{"formula": "Cs₅NaH₄F₂", "sg": "Cmmm", "xc": "r2SCAN meta-GGA", "hole eff. mass (directional harmonic avg.) [mₑ]": 0.934, "maximum phonon frequency at Γ (simulation cell) [cm^-1]": 720.8}
{"formula": "Li₂YAlSeS₃", "sg": "Pm", "xc": "r2SCAN meta-GGA", "hole eff. mass (directional harmonic avg.) [mₑ]": 0.512}
{"formula": "As₂OSe₂", "sg": "P2₁", "xc": "r2SCAN+D3(BJ)", "hole eff. mass (directional harmonic avg.) [mₑ]": 0.253, "maximum phonon frequency at Γ (simulation cell) [cm^-1]": 749.1}
{"formula": "scandium arsenate", "sg": "I4₁/a", "xc": "DFT (PBEsol)", "remark": "doubtful", "hole eff. mass (directional harmonic avg.) [mₑ]": 1.572}
{"formula": "InGa6P4Sb3", "sg": "Cm", "xc": "r2SCAN+D3(BJ)-ATM", "hole eff. mass (directional harmonic avg.) [mₑ]": 0.147}
{"formula": "Rb₂AuBr", "sg": "R-3m", "xc": "DFT-LDA", "hole eff. mass (directional harmonic avg.) [mₑ]": 2.696}
{"formula": "Mg₄STe₃", "sg": "Cm", "xc": "r2SCAN+SOC", "hole eff. mass (directional harmonic avg.) [mₑ]": 0.462}
{"formula": "ZnTlInSnP₄", "sg": "I-4", "xc": "SOGGA11", "remark": "doubtful: the gap is so narrow that the bands may be inverted", "hole eff. mass (directional harmonic avg.) [mₑ]": 0.063}
{"formula": "CaHgO₂", "sg": "P6₃/mmc", "xc": "r2SCAN meta-GGA", "hole eff. mass (directional harmonic avg.) [mₑ]": 1.243}
{"formula": "CaMg2NP", "sg": "P4/mmm", "xc": "DFT (PBEsol)", "remark": "doubtful: the gap is so narrow that the bands may be inverted", "hole eff. mass (directional harmonic avg.) [mₑ]": 0.113}
{"formula": "CuInSO", "sg": "C2/m", "xc": "DFT (PBEsol)", "remark": "doubtful", "hole eff. mass (directional harmonic avg.) [mₑ]": 0.911}
{"formula": "Zr2TiS3Se3", "sg": "R3", "xc": "rVV10", "remark": "doubtful: the gap is so narrow that the bands may be inverted", "hole eff. mass (directional harmonic avg.) [mₑ]": 0.247}
{"formula": "MgPb₃S₃Se", "sg": "R3m", "xc": "mBJ", "hole eff. mass (directional harmonic avg.) [mₑ]": 0.249}
{"formula": "BaPb₃Sb₂O", "sg": "I4mm", "xc": "r2SCAN meta-GGA", "hole eff. mass (directional harmonic avg.) [mₑ]": 0.188, "maximum phonon frequency at Γ (simulation cell) [cm^-1]": 268.4}
{"formula": "HfTi₂SiC₄", "sg": "P3m1", "xc": "r2SCAN meta-GGA", "hole eff. mass (directional harmonic avg.) [mₑ]": 1.317}
{"formula": "K₃HF₂", "sg": "P-3m1", "xc": "MS0", "remark": "doubtful", "hole eff. mass (directional harmonic avg.) [mₑ]": 4.590}
{"formula": "PbCd₂ZnSe₄", "sg": "Pm", "xc": "DFT (PBEsol)", "hole eff. mass (directional harmonic avg.) [mₑ]": 0.836, "G_VRH [GPa]": 9.59, "Young's modulus (Voigt–Reuss–Hill average) [GPa]": 26.32, "Poisson's ratio (Hill)": 0.372, "polycrystalline longitudinal elastic wave velocity v_l [km/s]": 2.778}
{"formula": "AgBiF₄", "sg": "P4/mmm", "xc": "DFT (PBEsol)", "remark": "doubtful", "hole eff. mass (directional harmonic avg.) [mₑ]": 4.673}
{"formula": "CdHgZnTe₃", "sg": "Cm", "xc": "DFT (PBEsol)", "remark": "doubtful: the gap is so narrow that the bands may be inverted", "hole eff. mass (directional harmonic avg.) [mₑ]": 0.068}
{"formula": "Sr₂LaNbO₆", "sg": "I4/m", "xc": "MS-B86bl", "remark": "doubtful", "hole eff. mass (directional harmonic avg.) [mₑ]": 2.818}
{"formula": "Sc₂InYN₄", "sg": "Cm", "xc": "r2SCAN meta-GGA", "hole eff. mass (directional harmonic avg.) [mₑ]": 0.663}
{"formula": "CsRbLi₂Hg₂Se₄", "sg": "Cmm2", "xc": "DFT (PBEsol)", "remark": "doubtful", "hole eff. mass (directional harmonic avg.) [mₑ]": 1.239}
{"formula": "Mg₃ZnO₂S₂", "sg": "C2", "xc": "DFT-LDA", "remark": "doubtful", "hole eff. mass (directional harmonic avg.) [mₑ]": 0.776}
{"formula": "Ba₂Mg₂P₂O", "sg": "P6₃/mmc", "xc": "r2SCAN meta-GGA", "hole eff. mass (directional harmonic avg.) [mₑ]": 0.648}
{"formula": "NaLi₃Be₂Te₃S", "sg": "Cm", "xc": "r2SCAN meta-GGA", "remark": "doubtful", "hole eff. mass (directional harmonic avg.) [mₑ]": 0.575}
{"formula": "Sn2Ge2SeTe3", "sg": "R3m", "xc": "rVV10", "hole eff. mass (directional harmonic avg.) [mₑ]": 0.245}
{"formula": "Ag₂CaGeCl₆", "sg": "R3", "xc": "r2SCAN meta-GGA", "remark": "doubtful", "hole eff. mass (directional harmonic avg.) [mₑ]": 2.070}
{"formula": "B₄P₂AsSb", "sg": "Pmm2", "xc": "LMBJ", "remark": "doubtful", "hole eff. mass (directional harmonic avg.) [mₑ]": 0.301}
{"formula": "ScIn₃O₆", "sg": "R3", "xc": "HLE16", "remark": "doubtful", "hole eff. mass (directional harmonic avg.) [mₑ]": 2.574}
{"formula": "Ba2AlTaO6", "sg": "Fm-3m", "xc": "DFT-LDA", "hole eff. mass (directional harmonic avg.) [mₑ]": 1.134}
{"formula": "Cu₂Au₂SnPbO₄", "sg": "C2", "xc": "r2SCAN meta-GGA", "hole eff. mass (directional harmonic avg.) [mₑ]": 0.957, "G_VRH [GPa]": 19.15, "Young's modulus (Voigt–Reuss–Hill average) [GPa]": 52.27, "Poisson's ratio (Hill)": 0.364, "polycrystalline longitudinal elastic wave velocity v_l [km/s]": 3.074}
{"formula": "AgGa2SbTe2", "sg": "I-4m2", "xc": "rMGGAC", "hole eff. mass (directional harmonic avg.) [mₑ]": 0.206}